DFT results

HSE gives substitutional yttrium on the hafnium site paired with a hydrogen interstitial defect in monoclinic HfO2 (net spin 1 μB at charge -1 and 0 μB at charge -2, in a metastable form at charge -2) (remark: one charge is never the lowest (negative U); the pair isn't bound at some charges; one charge would lose its carrier to a band; the host also self-traps holes; such values missed their lab check) a free-to-bound emission linewidth at 0 K (hole capture in charge state -2) of 0.48 eV. HSE predicts that substitutional antimony on the lanthanum site in hexagonal La2O3 in P-3m1 (net spin 0 μB at charge 0 and 1 μB at charge -1) (remark: one charge is never the lowest (negative U); the host also self-traps holes; such values missed their lab check) has a free-to-bound emission linewidth at 0 K (hole capture in charge state -1) of 0.47 eV. HSE predicts that As on Al's site in wurtzite AlN in P63mc (net spin 0 μB at charge +2 and 1 μB at charge +1) (remark: one charge is never the lowest (negative U); such values missed their lab check) has a free-to-bound emission linewidth at 0 K (hole capture in charge state +1) of 0.74 eV.